Calculated properties

Task: estimate the r2SCAN result for La on Ta's site in TaSi2 (space group P6222) (rich limits set by the pure elements or spontaneous vacancies, ignoring other compounds) (remark: not checked against measurements).
Answer: solution energy of La under Ta-rich conditions, relative to bulk La 4.45 eV and solution energy of La under Si-rich conditions, relative to bulk La 3.08 eV

Q: What does PBEsol on r2SCAN geometries give for the point defect Zr(Rh) in RhSi (space group Pnma) (remark: not checked against measurements; may not be converged with the cell's size)?
A: The solution energy of Zr relative to bulk Zr and bulk Rh is 1.73 eV.

Q: What does r2SCAN on r2SCAN+rVV10 geometries give for one Ar atom in non-crystalline LaAlO₃ (at one cell's lowest site, centred 2.52 Å from the nearest atom of the undisturbed glass, closest contact Ar to O 2.73 Å) (remark: not checked against measurements; a learned potential made the glass)?
A: The solution energy (relative to the free gas, negative if bound) is 1.09 eV.

Q: What does PBEsol on r2SCAN geometries give for the point defect Ge(Ru) in RuTi (space group Pm3̄m) (remark: not checked against measurements)?
A: The solution energy of Ge relative to bulk Ge and bulk Ru is 0.96 eV.